DFT results

PBEsol gives ZrN (space group P63/mmc) (+0.75% uniaxial strain along [11-20]) (remark: doubtful) a mean Fermi velocity of 4.761 10⁵ m/s. PBE predicts that CoCu$_{3}$Ni$_{2}$P$_{3}$ (space group Amm2, #38) (-1.5% biaxial strain parallel to (010), zero out-of-plane strain) has a mean distance to the nearest neighbour of 2.278 Å, a shortest distance from P to its first shell of neighbours of 2.191 Å and a longest distance from P to its first shell of neighbours of 2.497 Å. SevenNet-l3i5 (machine-learned potential) gives Co$_{4}$Fe$_{5}$Ni$_{3}$Pt$_{2}$ (space group P4mm, #99) (+1.5% strain applied along the [001] axis) (remark: doubtful: it relaxed to a cell whose proportions differ from the given one's by over 8%) a volume of 11.9 Å³ per atom. PBEsol gives IrCo2 (space group P-3m1) (+2.4% uniaxial strain along [0001]) (remark: not the ground state) a volume of 12.1 Å³ per atom. PBE predicts that FeSi-type RuSi has a bulk modulus of 206 GPa. PBEsol gives C40 CrSi2 (space group P6222) a lowest optical phonon at the zone centre (negative if imaginary) of 204.6 cm⁻¹. PBE predicts that TaZn$_{2}$ (space group P6$_{3}$/mmc, #194) (+2% biaxial strain parallel to (0001), zero out-of-plane strain) has a mean distance to the nearest neighbour of 2.638 Å, a shortest distance from Ta to its first shell of neighbours of 2.922 Å and a longest distance from Ta to its first shell of neighbours of 3.187 Å. vdW-DF-cx gives MnPtTe$_{2}$ (space group Pmma, #51) (+2% [100] uniaxial strain, lateral dimensions fixed) a net moment of 0.84 μB per atom. MACE-MPA-0 (machine-learned potential) predicts that N$_{2}$TaTi (space group P$\bar{6}$, #174) has a bulk modulus of 273 GPa. rev-vdW-DF2 gives AlAs$_{6}$Ga$_{5}$ (space group P3m1, #156) a volume of 23.3 Å³ per atom. HSE06@PBE gives KLaO$_{6}$Sn$_{2}$ (space group P4/mmm, #123) (+1.5% biaxial strain parallel to (110), zero out-of-plane strain) a calculated band gap of 3.12 eV. PBEsol predicts that wolframite-type ScTaO4 (space group P2/c) has a density of 6.917 g/cm³, a mean distance to the nearest neighbour of 1.955 Å, a lattice constant a of 4.804 Å, a lattice constant b of 5.679 Å, a lattice constant c of 5.104 Å and a β of the conventional cell of 91.44 °. WC predicts that zinc-blende FeN (space group F-43m) has a calculated band gap of 0.00 eV. PBE predicts that O$_{6}$Si$_{2}$Ti (space group C222, #21) (fixed SnSi$_{2}$O$_{6}$ cell) has a mean distance to the nearest neighbour of 1.670 Å and a mean distance from the Ti site to its 4 nearest neighbours of 1.830 Å. PET-MAD-S 1.6 (machine-learned potential) predicts that Pb$_{2}$S$_{3}$Sn (space group Immm, #71) (+1.5% equibiaxial strain in (001)) has a lowest optical phonon at the zone centre (negative if imaginary) of -126.7 cm⁻¹. LDA predicts that Ge$_{3}$N$_{4}$ (space group I$\bar{4}$3d, #220) has a volume of 11.2 Å³ per atom. EAM (force field) gives FeCo2Pt4 (space group R-3m) a lowest optical phonon at the zone centre (negative if imaginary) of 38.47 cm⁻¹. LDA gives AlGaNSb (space group R3m, #160) (remark: without LO-TO splitting) a top optical phonon of 617 cm⁻¹. PBEsol predicts that NbO$_{5}$Ta (space group Pm, #6) (+1.5% equibiaxial strain in (001)) has a longest distance from Nb to its first shell of neighbours of 2.217 Å and a strain normal to the (001) plane of -0.931 %. PET-OMat-S (machine-learned potential) predicts that CdCoTe$_{2}$ (space group R3m, #160) (remark: not the ground state) has a volume of 30.7 Å³ per atom. PBEsol gives LuGa2AlO6 (space group Cm) an energy of formation of -2.64 eV per atom. HSE06+D3(BJ) gives ordered Sn$_{0.2}$Si$_{0.8}$C (space group R3m, #160) a calculated band gap of 1.90 eV. HSE06@PBE predicts that InAlP2 (space group P-4m2) has a calculated band gap of 2.17 eV. In the lab, Al0.5In0.5P (alloy, F-43m) shows a smallest direct gap of 2.61 eV (film, 6e+17 carriers per cm³, p-type cladding layer in laser structure, photoreflectance). rigid-ion Morse (force field) predicts that O$_{6}$SnSr$_{2}$Ti (space group I4/m, #87) (remark: doubtful) has a volume of 12.7 Å³ per atom.